{"compound": "NpAsS", "space_group": "P4/nmm", "system": "(001) plane strained biaxially by +1.5%", "method": "LDA", "density of states within about 0.2 eV of the Fermi level [states/eV per atom]": 1.984, "spin polarisation near the Fermi level [%]": 86.70, "largest spin moment on one atom [μB]": 3.236}
{"compound": "RbCs3I4", "space_group": "Im-3m", "method": "SCAN", "formation energy [eV/atom]": -1.86}
{"compound": "Fe7Sn7F34", "space_group": "C2/m", "method": "PBEsol", "remark": "not the ground state", "largest spin moment on one atom [μB]": 3.928}
{"compound": "MgCd4S3Te2", "space_group": "Cm", "method": "PBEsol", "formation energy [eV/atom]": -0.61}
{"compound": "BaSr5", "space_group": "P4/mmm", "system": "lattice parameters set to Sr5Ca values", "method": "PBEsol+D3(BJ)", "density of states within about 0.2 eV of the Fermi level [states/eV per atom]": 1.039}
{"compound": "VW2Se6", "space_group": "Cm", "method": "rev-vdW-DF2", "density of states within about 0.2 eV of the Fermi level [states/eV per atom]": 0.473}
{"compound": "AgSb2Te4", "space_group": "R-3m", "method": "r2SCAN+D3(BJ)", "remark": "doubtful", "density of states within about 0.2 eV of the Fermi level [states/eV per atom]": 0.427}
{"compound": "Pb5SSe3Te", "space_group": "I4mm", "method": "mBEEF", "hole mass (harmonic mean over directions) [m_e]": 0.238}
{"compound": "Cd6Se4TeS", "space_group": "C222", "method": "TASK", "calculated smallest direct gap [eV]": 1.917}
{"compound": "NiLaO4", "space_group": "P-1", "method": "MS-PBEl", "density of states within about 0.2 eV of the Fermi level [states/eV per atom]": 0.263, "spin polarisation near the Fermi level [%]": -82.15, "largest spin moment on one atom [μB]": 0.730}
{"compound": "Ag3P11", "space_group": "Cm", "system": "at 3 GPa", "method": "revTPSS", "hole mass (harmonic mean over directions) [m_e]": 0.321}
{"compound": "Sr4GeTeSe4", "space_group": "I4/m", "method": "HSE06", "remark": "doubtful: it includes the strain energy of another functional's geometry", "formation energy [eV/atom]": -1.73}
{"compound": "bismuth disulfide (BiS2)", "space_group": "C2/m", "system": "+1.6% [001] uniaxial strain, lateral dimensions fixed", "method": "r2SCAN+D3(BJ)", "electron effective mass [m_e]": 0.46}
{"compound": "PtSr2O4", "space_group": "Cmmm", "method": "MACE-MPA-0 (machine-learned potential)", "lowest optical phonon at the zone centre (negative if imaginary) [cm⁻¹]": 86.59}
{"compound": "PdS2Br6", "space_group": "P-1", "system": "at 8 GPa", "method": "r2SCAN+rVV10", "change in volume [%]": -20.82}
{"compound": "RuNb2", "space_group": "I4/mcm", "method": "SevenNet-l3i5 (machine-learned potential)", "elastic constant C44 [GPa]": 6.14, "Poisson's ratio (Hill average)": 0.475}